Relaxed structures from a DFT study of these cases:
- an O vacancy with added H near the interface of SiO2 on Si(001)
- an O vacancy near the interface of SiO2 on Si(001)

They can include metastable forms and reference structures, such as a clean host or a free molecule. Learned potentials proposed many of the starting structures, and made any amorphous part.

A periodic cell (H6O85Si166, charge +1, net moment 1 μB), relaxed in r2SCAN:
257
Lattice="12.1738 0 0 0 12.1738 0 -0.3008 0.1299 29.8115" pbc="T T T"
O 0.973 8.336 -0.002
O 5.979 6.078 0.096
Si 9.357 11.257 0.107
O 3.821 1.398 0.194
Si 2.465 8.964 0.413
Si 2.271 0.927 0.526
O 10.419 10.102 0.479
Si 4.492 5.56 0.64
Si 11.735 7.686 0.634
Si 7.114 10.571 0.625
Si 5.299 1.934 0.684
Si 11.91 3.915 0.732
Si 7.466 6.627 0.667
Si 9.562 3.295 0.892
O 9.867 0.324 0.995
Si 2.323 10.992 1.687
Si 3.519 7.344 1.825
Si 6.114 0.088 1.918
Si 1.117 2.432 1.94
Si 7.203 8.594 1.932
Si 10.908 9.438 1.923
Si 8.414 4.973 2.033
Si 12.102 5.874 1.985
Si 4.823 3.738 2.068
Si 9.657 1.401 2.214
Si 4.176 11.563 3.149
Si 5.325 8.008 3.244
Si 0.513 10.419 3.17
Si 2.918 3.135 3.313
Si 1.765 6.64 3.262
Si 9.04 9.093 3.333
Si 7.803 0.688 3.436
Si 11.581 1.778 3.444
Si 6.643 4.284 3.411
Si 10.247 5.554 3.39
Si 1.119 8.546 4.548
Si 3.538 1.216 4.57
Si 5.984 6.174 4.647
Si 4.746 9.801 4.634
Si 10.869 3.672 4.694
Si 2.357 4.91 4.724
Si 8.435 10.958 4.676
Si 12.116 12.108 4.729
Si 7.196 2.478 4.792
Si 9.644 7.34 4.764
Si 1.77 0.599 6.029
Si 5.323 1.828 6.03
Si 4.191 5.52 6.045
Si 11.514 7.965 6.025
Si 2.923 9.149 5.98
Si 6.587 10.362 6.02
Si 9.056 3.064 6.084
Si 0.512 4.296 6.051
Si 7.792 6.728 6.065
Si 10.253 11.55 6.058
Si 9.652 1.219 7.411
Si 1.126 2.443 7.378
Si 4.759 3.667 7.393
Si 8.415 4.893 7.42
Si 12.085 6.126 7.396
Si 3.552 7.342 7.388
Si 7.191 8.548 7.418
Si 10.869 9.745 7.431
Si 2.342 10.951 7.395
Si 5.97 12.185 7.391
Si 7.804 0.624 8.751
Si 11.477 1.84 8.757
Si 2.936 3.067 8.753
Si 6.584 4.26 8.767
Si 10.255 5.509 8.757
Si 1.734 6.712 8.758
Si 5.375 7.923 8.779
Si 9.029 9.128 8.781
Si 0.519 10.37 8.781
Si 4.156 11.558 8.763
Si 3.534 1.231 10.107
Si 7.206 2.446 10.129
Si 10.877 3.678 10.117
Si 2.342 4.886 10.127
Si 5.969 6.076 10.148
Si 9.62 7.288 10.15
Si 1.105 8.518 10.126
Si 4.764 9.745 10.132
Si 8.412 10.974 10.114
Si -0.096 12.206 10.134
Si 1.719 0.644 11.504
Si 5.359 1.835 11.463
Si 9.042 3.084 11.476
Si 0.538 4.259 11.496
Si 4.14 5.484 11.53
Si 7.8 6.657 11.526
Si 11.453 7.888 11.494
Si 2.936 9.111 11.472
Si 6.589 10.366 11.48
Si 10.237 11.588 11.47
Si 9.658 1.268 12.818
Si 7.166 8.518 12.816
Si 10.806 9.732 12.799
Si 2.303 10.938 12.784
Si 5.965 12.201 12.83
Si 1.149 2.466 12.92
Si 4.753 3.63 12.863
Si 8.429 4.839 12.939
Si -0.076 6.059 12.864
Si 3.522 7.321 12.895
Si 7.807 0.72 14.146
Si 0.476 10.297 14.117
Si 4.112 11.532 14.138
Si 11.456 1.853 14.233
Si 5.374 7.932 14.222
Si 8.969 9.145 14.157
Si 3 3.017 14.323
Si 6.537 4.218 14.268
Si 10.321 5.44 14.268
Si 1.705 6.686 14.279
Si 8.351 11.046 15.431
Si 9.688 7.345 15.501
Si -0.12 12.122 15.45
Si 3.556 1.088 15.63
Si 5.986 6.109 15.569
Si 1.02 8.529 15.597
Si 4.742 9.761 15.561
Si 7.101 2.386 15.696
Si 10.871 3.596 15.727
Si 2.439 4.901 15.656
Si 10.249 11.408 16.735
Si 1.76 0.097 16.831
Si 7.959 6.495 16.772
Si 2.802 9.351 16.844
Si 6.422 10.904 16.756
Si 11.219 8.432 16.932
Si 5.528 1.028 16.957
Si 8.795 3.448 16.957
Si 0.619 4.279 16.979
Si 4.266 5.558 17.061
O 8.391 4.999 17.34
O 10.681 9.928 17.284
O 2.305 10.82 17.363
O 0.107 5.671 17.648
H 4.715 4.341 17.805
H 10.004 0.116 17.912
O 7.833 7.553 18.017
O 6.89 10.134 18.148
O 1.29 0.781 18.243
O 1.143 3.378 18.246
O 3.045 8.433 18.198
O 8.803 2.694 18.455
O 11.316 7.852 18.465
Si 4.122 7.31 18.675
Si 7.01 8.674 18.831
Si 11.575 6.331 18.953
O 5.514 8.09 19.006
Si 1.654 2.101 19.075
Si 4.675 1.319 19.164
O 3.264 2.154 19.319
O 4.453 12.002 19.804
Si 9.02 3.103 19.974
O 5.769 2.106 20.128
O 0.453 6.31 20.182
O 3.684 6.738 20.161
O 7.813 8.9 20.22
O 10.571 3.129 20.342
O 8.298 4.449 20.428
O 0.827 2.017 20.481
H 2.217 11.035 20.555
O 6.038 5.729 20.758
O 8.247 1.816 21.004
Si 3.553 11.382 21.028
H 2.391 8.019 21.075
O 8.484 11.338 21.126
O 10.692 0.748 21.205
Si 11.569 2.147 21.179
Si 4.68 6.37 21.396
Si 6.553 2.103 21.516
Si 7.209 4.951 21.524
Si 8.097 9.785 21.532
Si 9.182 0.478 21.688
Si 0.558 6.951 21.661
O 4.271 10.083 21.667
O 1.714 8.073 21.757
O 11.319 7.635 22.037
O 3.463 0.352 22.178
O 6.667 3.555 22.18
O 5.084 7.685 22.228
O 4.022 5.229 22.326
O 9.332 9.255 22.405
O 6.761 9.785 22.417
O 5.991 1.047 22.592
O 0.826 5.694 22.644
Si 5.251 9.242 22.627
O 11.709 2.742 22.663
O 7.773 5.887 22.697
O 4.041 2.674 23.145
Si 4.434 1.116 23.204
O 9.964 4.67 23.198
Si 10.408 8.321 23.162
O 8.995 0.683 23.261
Si 3.915 4.217 23.586
Si 10.985 3.596 23.843
Si 8.926 5.744 23.836
O 9.637 7.175 24.022
Si 1.127 5.304 24.173
O 11.323 9.181 24.183
O 4.96 9.436 24.211
O 2.464 4.418 24.252
O 11.296 0.307 24.425
Si 9.857 1.014 24.612
O 4.305 0.443 24.67
O 10.09 2.602 24.745
O -0.079 4.359 24.721
O 5.059 4.531 24.689
O 1.72 12.035 24.908
O 1.231 6.653 25.033
O 4.808 7.068 25.145
O 8.346 5.2 25.229
Si 5.436 8.521 25.474
O 7.065 8.508 25.597
Si 0.24 12.191 25.561
Si 3.107 0.117 25.732
Si 11.2 9.396 25.797
O 9.074 0.486 25.886
Si 4.938 5.636 25.874
O 9.604 9.441 26.05
O -0.229 10.78 26.239
O 0.333 1.338 26.53
Si 1.146 7.383 26.475
O 2.28 8.533 26.508
O 11.885 8.144 26.58
Si 8.092 9.284 26.599
O 2.927 1.417 26.688
Si 7.745 5.109 26.733
O 3.649 5.261 26.745
O 3.305 11.017 26.698
O 6.265 5.757 26.774
O 7.475 10.775 26.77
O 4.83 9 26.898
O 7.481 3.574 27.152
Si 8.283 12.116 27.177
Si 3.329 9.502 27.265
Si 1.576 1.936 27.439
O 1.751 3.556 27.602
O 1.376 6.219 27.597
O 7.274 1.062 27.73
O 8.74 5.909 27.729
Si 2.469 5.015 27.816
O 8.197 8.502 28.005
O 9.323 11.734 28.348
Si 7.29 2.543 28.385
Si 8.747 7.174 28.783
O 3.016 9.42 28.848
O 1.293 1.199 28.853
H -0.166 4.283 29.133
O 5.895 2.63 29.219
H 6.032 10.483 29.189
O 8.565 2.821 29.329
O 3.169 5.161 29.267
O 10.277 7.435 29.311

A periodic cell (H6O85Si166), relaxed in r2SCAN:
257
Lattice="12.1738 0 0 0 12.1738 0 -0.3008 0.1299 29.8115" pbc="T T T"
O 0.974 8.341 0
O 5.979 6.081 0.099
Si 9.363 11.263 0.112
O 3.826 1.398 0.205
Si 2.467 8.969 0.41
Si 2.275 0.929 0.531
O 10.424 10.109 0.486
Si 4.488 5.565 0.636
Si 11.735 7.691 0.635
Si 7.12 10.575 0.633
Si 5.301 1.936 0.699
Si 11.915 3.919 0.739
Si 7.466 6.632 0.672
Si 9.567 3.3 0.901
O 9.87 0.331 0.998
Si 2.328 10.993 1.692
Si 3.523 7.349 1.826
Si 6.12 0.09 1.929
Si 1.122 2.434 1.945
Si 7.207 8.598 1.94
Si 10.913 9.442 1.929
Si 8.417 4.979 2.04
Si 12.105 5.88 1.988
Si 4.823 3.746 2.071
Si 9.663 1.405 2.222
Si 0.52 10.42 3.176
Si 4.181 11.564 3.158
Si 2.923 3.137 3.321
Si 1.77 6.644 3.267
Si 5.329 8.011 3.251
Si 9.045 9.096 3.34
Si 7.81 0.691 3.444
Si 6.645 4.29 3.416
Si 10.252 5.558 3.396
Si 11.587 1.78 3.451
Si 3.547 1.218 4.578
Si 1.127 8.548 4.557
Si 4.753 9.803 4.643
Si 10.878 3.675 4.701
Si 2.364 4.913 4.731
Si 5.992 6.178 4.657
Si 8.443 10.961 4.685
Si -0.049 12.11 4.736
Si 7.204 2.484 4.798
Si 9.652 7.344 4.772
Si 1.78 0.601 6.037
Si 5.333 1.831 6.038
Si 11.523 7.966 6.035
Si 2.931 9.149 5.992
Si 6.595 10.364 6.03
Si 9.065 3.068 6.091
Si 0.521 4.298 6.061
Si 4.199 5.521 6.055
Si 7.801 6.732 6.075
Si 10.263 11.552 6.065
Si 9.666 1.223 7.416
Si 1.138 2.444 7.389
Si 4.77 3.668 7.405
Si 8.427 4.897 7.43
Si 12.096 6.126 7.407
Si 3.562 7.342 7.4
Si 7.203 8.553 7.43
Si 10.878 9.748 7.439
Si 2.352 10.954 7.405
Si 5.981 12.188 7.401
Si 7.821 0.625 8.756
Si 11.49 1.842 8.769
Si 2.948 3.065 8.766
Si 6.598 4.261 8.778
Si 10.268 5.51 8.771
Si 1.744 6.711 8.771
Si 5.386 7.925 8.789
Si 9.043 9.133 8.796
Si 0.527 10.373 8.791
Si 4.165 11.562 8.774
Si 3.545 1.231 10.125
Si 7.23 2.445 10.136
Si 10.892 3.678 10.132
Si 2.353 4.883 10.141
Si 1.111 8.521 10.133
Si 4.776 9.749 10.14
Si 8.433 10.984 10.128
Si -0.085 12.207 10.148
Si 5.984 6.078 10.158
Si 9.636 7.29 10.162
Si 1.724 0.647 11.525
Si 5.386 1.83 11.466
Si 9.061 3.079 11.493
Si 0.551 4.257 11.517
Si 4.155 5.484 11.536
Si 7.818 6.655 11.537
Si 11.468 7.89 11.511
Si 2.943 9.118 11.474
Si 6.606 10.37 11.483
Si 10.255 11.597 11.498
Si 7.188 8.524 12.816
Si 10.82 9.732 12.822
Si 2.306 10.936 12.8
Si 5.988 12.2 12.842
Si 9.688 1.279 12.856
Si 4.787 3.626 12.86
Si -0.059 6.061 12.882
Si 3.524 7.327 12.889
Si 1.152 2.464 12.95
Si 8.453 4.837 12.951
Si 0.488 10.29 14.148
Si 4.126 11.535 14.141
Si 7.831 0.711 14.168
Si 5.38 7.944 14.195
Si 8.983 9.13 14.178
Si 11.462 1.897 14.307
Si 3.036 3.011 14.309
Si 6.563 4.215 14.275
Si 10.338 5.444 14.288
Si 1.726 6.687 14.291
Si 6.012 6.138 15.531
Si 9.713 7.336 15.526
Si 8.379 11.031 15.456
Si -0.115 12.123 15.476
Si 3.568 1.089 15.633
Si 2.495 4.887 15.63
Si 1.013 8.508 15.629
Si 4.758 9.759 15.551
Si 7.14 2.382 15.709
Si 10.907 3.681 15.822
Si 1.773 0.093 16.843
Si 7.957 6.505 16.767
Si 2.817 9.341 16.829
Si 6.431 10.904 16.758
Si 10.28 11.364 16.78
Si 5.542 1.03 16.953
Si 8.81 3.487 16.981
Si 0.715 4.347 17.012
Si 4.312 5.567 17.021
Si 11.232 8.374 17.008
O 8.191 4.969 17.315
O 10.723 9.893 17.341
O 2.338 10.815 17.347
O 0.475 5.791 17.687
H 4.783 4.358 17.767
H 10.019 0.08 17.947
O 7.824 7.579 17.998
O 1.184 3.34 18.223
O 3.085 8.437 18.181
O 6.875 10.148 18.164
O 1.323 0.748 18.273
O 8.803 2.715 18.47
O 11.248 7.689 18.468
Si 4.151 7.305 18.644
Si 11.291 6.013 18.705
Si 7.017 8.685 18.839
O 5.527 8.089 19.038
Si 1.673 2.088 19.084
Si 4.691 1.306 19.165
O 3.284 2.139 19.338
O 4.469 11.989 19.811
Si 9.065 3.168 19.965
O 5.79 2.093 20.12
O 3.69 6.7 20.114
O -0.143 5.918 20.208
O 7.832 8.919 20.223
O 10.592 3.118 20.377
O 0.845 2.007 20.493
O 8.319 4.483 20.458
H 2.184 11.097 20.529
H 2.167 7.658 20.661
O 6.056 5.76 20.757
O 8.261 1.841 21.018
Si 3.525 11.398 21.017
O 8.484 11.36 21.145
O 10.71 0.746 21.243
Si 11.591 2.145 21.2
O 1.425 7.925 21.215
Si 4.676 6.377 21.367
Si 6.575 2.113 21.507
Si 7.21 4.969 21.532
Si 0.288 6.804 21.459
Si 8.07 9.812 21.539
Si 9.185 0.506 21.696
O 4.183 10.082 21.684
O 11.187 7.623 22.029
O 3.46 0.371 22.168
O 6.651 3.571 22.167
O 5.041 7.695 22.215
O 4.03 5.227 22.292
O 6.693 9.829 22.363
O 9.247 9.279 22.489
O 5.99 1.073 22.593
O 0.777 5.734 22.597
Si 5.203 9.254 22.605
O 11.733 2.746 22.686
O 7.754 5.892 22.727
Si 4.433 1.133 23.191
O 4.016 2.684 23.156
O 9.954 4.675 23.205
Si 10.349 8.322 23.18
O 8.991 0.711 23.274
Si 3.9 4.235 23.561
Si 10.996 3.615 23.844
Si 8.916 5.743 23.852
Si 1.105 5.359 24.112
O 9.603 7.18 24.077
O 2.448 4.475 24.207
O 11.297 9.179 24.182
O 4.948 9.44 24.202
O 11.289 0.31 24.434
Si 9.859 1.035 24.617
O 4.303 0.451 24.66
O -0.079 4.408 24.711
O 5.045 4.545 24.669
O 10.115 2.619 24.764
O 1.716 12.043 24.905
O 1.233 6.694 24.998
O 4.8 7.078 25.148
O 8.344 5.174 25.242
Si 5.429 8.532 25.464
O 7.058 8.524 25.596
Si 0.238 12.192 25.561
Si 3.107 0.127 25.721
Si 11.194 9.398 25.791
O 9.075 0.51 25.898
Si 4.932 5.639 25.86
O 9.602 9.454 26.07
O -0.225 10.778 26.236
O 0.333 1.335 26.539
Si 1.143 7.391 26.45
O 2.275 8.545 26.506
O 11.881 8.148 26.578
Si 8.087 9.292 26.601
O 2.928 1.425 26.683
Si 7.736 5.106 26.738
O 3.65 5.253 26.738
O 3.301 11.03 26.695
O 6.258 5.755 26.766
O 7.476 10.786 26.777
O 4.826 9.014 26.891
O 7.471 3.575 27.17
Si 8.287 12.125 27.181
Si 3.325 9.514 27.258
Si 1.578 1.938 27.439
O 1.749 3.557 27.61
O 1.374 6.221 27.569
O 7.275 1.062 27.75
O 8.728 5.91 27.737
Si 2.466 5.021 27.804
O 8.185 8.504 28.006
Si 7.291 2.543 28.4
O 9.328 11.739 28.353
Si 8.74 7.18 28.784
O 3.014 9.43 28.845
O 1.302 1.2 28.856
H -0.163 4.286 29.139
O 5.898 2.631 29.237
H 6.042 10.488 29.195
O 8.569 2.824 29.34
O 3.163 5.179 29.258
O 10.272 7.442 29.314

A periodic cell (H6O85Si166, charge +1, net moment 1 μB), relaxed in r2SCAN:
257
Lattice="12.1738 0 0 0 12.1738 0 -0.3008 0.1299 29.8115" pbc="T T T"
O 0.976 8.321 0.001
O 5.976 6.064 0.102
Si 9.368 11.25 0.089
O 3.818 1.384 0.219
Si 2.472 8.95 0.382
Si 2.264 0.929 0.522
O 10.416 10.081 0.469
Si 4.483 5.552 0.623
Si 11.734 7.673 0.622
Si 7.12 10.565 0.612
Si 5.299 1.917 0.69
Si 11.907 3.908 0.724
Si 7.466 6.614 0.66
Si 9.557 3.279 0.886
O 9.886 0.296 1.008
Si 2.324 10.981 1.68
Si 3.522 7.339 1.824
Si 6.118 0.07 1.922
Si 1.111 2.433 1.948
Si 7.205 8.587 1.924
Si 10.905 9.43 1.914
Si 8.412 4.959 2.031
Si 12.103 5.864 1.989
Si 4.819 3.734 2.066
Si 9.661 1.385 2.211
Si 4.175 11.552 3.14
Si 5.329 8.001 3.236
Si 0.515 10.408 3.156
Si 2.92 3.131 3.31
Si 1.767 6.635 3.255
Si 9.04 9.081 3.325
Si 7.806 0.676 3.432
Si 11.577 1.775 3.446
Si 6.642 4.275 3.407
Si 10.245 5.544 3.386
Si 1.121 8.542 4.548
Si 3.546 1.209 4.566
Si 5.985 6.166 4.646
Si 4.748 9.793 4.631
Si 10.872 3.668 4.701
Si 2.358 4.906 4.725
Si 8.441 10.948 4.673
Si 12.121 12.1 4.722
Si 7.202 2.468 4.789
Si 9.645 7.332 4.763
Si 1.775 0.597 6.017
Si 5.329 1.822 6.024
Si 4.195 5.512 6.044
Si 11.516 7.957 6.022
Si 2.926 9.145 5.976
Si 6.59 10.354 6.012
Si 10.257 11.545 6.049
Si 9.057 3.059 6.084
Si 0.517 4.294 6.052
Si 7.793 6.72 6.063
Si 9.66 1.214 7.407
Si 1.137 2.439 7.376
Si 4.765 3.656 7.393
Si 8.416 4.887 7.423
Si 12.091 6.122 7.401
Si 3.555 7.338 7.386
Si 7.19 8.543 7.415
Si 10.871 9.742 7.424
Si 2.351 10.954 7.386
Si 5.978 12.179 7.385
Si 7.809 0.619 8.742
Si 11.487 1.841 8.748
Si 2.949 3.051 8.757
Si 6.587 4.253 8.768
Si 10.261 5.502 8.757
Si 1.746 6.704 8.759
Si 5.374 7.923 8.779
Si 9.029 9.126 8.772
Si 0.523 10.378 8.762
Si 4.161 11.559 8.755
Si 3.551 1.218 10.119
Si 7.211 2.436 10.126
Si 10.884 3.671 10.116
Si 2.359 4.872 10.127
Si 5.964 6.073 10.143
Si 9.622 7.288 10.137
Si 1.115 8.531 10.099
Si 4.765 9.753 10.13
Si 8.418 10.973 10.105
Si -0.082 12.211 10.123
Si 10.245 11.6 11.449
Si 1.731 0.623 11.508
Si 5.377 1.825 11.477
Si 9.047 3.072 11.469
Si 0.556 4.242 11.487
Si 4.155 5.47 11.544
Si 7.798 6.66 11.509
Si 11.468 7.906 11.459
Si 2.93 9.116 11.466
Si 6.588 10.389 11.474
Si 9.656 1.256 12.818
Si -0.042 6.081 12.806
Si 7.156 8.53 12.782
Si 10.827 9.75 12.767
Si 2.303 10.922 12.813
Si 1.171 2.446 12.914
Si 4.784 3.615 12.887
Si 8.421 4.836 12.908
Si 3.511 7.324 12.877
Si 5.988 12.208 12.867
Si 8.964 9.2 14.092
Si 7.832 0.735 14.206
Si 11.471 1.822 14.206
Si 10.34 5.473 14.159
Si 5.36 7.955 14.19
Si 0.466 10.265 14.154
Si 4.119 11.53 14.159
Si 3.02 2.995 14.329
Si 6.578 4.201 14.303
Si 1.708 6.675 14.28
Si 9.675 7.382 15.353
Si 5.957 6.13 15.511
Si 8.361 11.031 15.464
Si -0.132 12.099 15.475
Si 10.909 3.651 15.576
Si 2.466 4.886 15.645
Si 0.982 8.47 15.643
Si 4.75 9.756 15.573
Si 3.574 1.08 15.658
Si 7.17 2.397 15.805
Si 7.933 6.615 16.64
Si 2.801 9.309 16.85
Si 6.419 10.92 16.801
Si 10.264 11.339 16.795
Si 1.761 12.246 16.849
Si 8.941 3.593 16.918
Si 0.617 4.259 16.915
Si 5.535 1.046 17.015
Si 4.29 5.552 17.047
Si 11.119 8.319 16.953
O 8.402 5.133 17.165
O 10.701 9.848 17.328
O 2.307 10.783 17.339
O 0.104 5.633 17.611
H 4.773 4.32 17.741
O 7.848 7.677 17.872
H 10.013 12.215 17.969
O 1.035 3.287 18.154
O 3.068 8.397 18.194
O 6.876 10.188 18.209
O 1.269 0.714 18.26
O 9.407 3.24 18.446
O 10.933 7.571 18.398
Si 4.163 7.291 18.677
Si 7.04 8.696 18.828
Si 11.392 6.091 18.904
O 5.553 8.078 18.96
Si 1.593 2.072 19.06
Si 4.617 1.35 19.215
O 3.204 2.188 19.226
Si 9.874 4.362 19.564
O 4.349 12.02 19.802
O 5.617 2.166 20.193
O 0.231 6.245 20.151
O 3.756 6.708 20.157
O 7.858 8.819 20.211
O 8.575 4.91 20.361
O 0.817 2.016 20.474
O 10.837 3.527 20.543
H 2.138 11.061 20.611
O 6.145 5.762 20.756
O 7.996 1.397 20.983
H 2.393 7.81 20.992
O 10.608 0.94 21.089
O 8.83 11.122 21.138
Si 3.483 11.407 21.061
Si 11.562 2.255 21.195
Si 4.785 6.371 21.392
Si 6.611 2.059 21.468
Si 7.397 5.011 21.453
Si 8.15 9.71 21.538
Si 9.149 0.454 21.612
Si 0.472 6.91 21.602
O 1.653 8.005 21.579
O 4.201 10.097 21.682
O 6.922 3.557 21.987
O 11.291 7.653 22.057
O 3.42 0.383 22.201
O 5.138 7.724 22.188
O 4.101 5.252 22.326
O 6.729 9.903 22.276
O 0.779 5.679 22.611
O 9.154 9.001 22.565
Si 5.266 9.289 22.576
O 5.923 1.174 22.651
O 11.79 2.648 22.747
O 7.828 5.889 22.748
O 9.054 0.61 23.225
Si 4.391 1.178 23.21
O 3.912 2.714 23.18
O 9.984 4.575 23.221
Si 10.388 8.236 23.245
Si 3.913 4.26 23.588
Si 11.023 3.522 23.875
Si 8.974 5.662 23.87
Si 1.09 5.337 24.15
O 9.776 7.033 24.154
O 11.29 9.169 24.221
O 5.019 9.444 24.179
O 2.49 4.567 24.27
O 11.304 0.238 24.445
Si 9.861 0.954 24.574
O 4.283 0.478 24.678
O -0.057 4.344 24.737
O 5.073 4.516 24.698
O 10.13 2.534 24.788
O 1.72 12.016 24.941
O 1.139 6.704 24.997
O 4.82 7.062 25.121
O 8.367 5.113 25.255
Si 5.455 8.515 25.437
O 7.081 8.491 25.596
Si 0.24 12.171 25.582
Si 3.111 0.122 25.74
Si 11.193 9.399 25.831
O 9.054 0.436 25.856
Si 4.96 5.635 25.862
O 9.602 9.448 26.106
O -0.219 10.768 26.29
O 0.328 1.331 26.543
Si 1.125 7.395 26.454
O 2.274 8.536 26.484
O 11.876 8.156 26.635
Si 8.084 9.268 26.612
O 2.926 1.409 26.721
Si 7.747 5.08 26.736
O 3.326 11.022 26.712
O 3.687 5.27 26.769
O 6.286 5.767 26.768
O 7.456 10.749 26.815
O 4.833 8.986 26.864
O 7.449 3.559 27.18
Si 3.337 9.494 27.232
Si 8.283 12.096 27.156
Si 1.568 1.94 27.433
O 1.753 3.561 27.601
O 1.386 6.221 27.565
O 7.274 1.035 27.738
Si 2.475 5.02 27.792
O 8.745 5.868 27.75
O 8.179 8.471 28.018
O 9.33 11.739 28.342
Si 7.285 2.512 28.387
Si 8.744 7.147 28.775
O 3.025 9.392 28.828
O 1.278 1.227 28.868
H -0.156 4.275 29.13
O 5.896 2.601 29.237
H 6.021 10.476 29.189
O 8.56 2.789 29.339
O 3.145 5.165 29.269
O 10.273 7.411 29.319
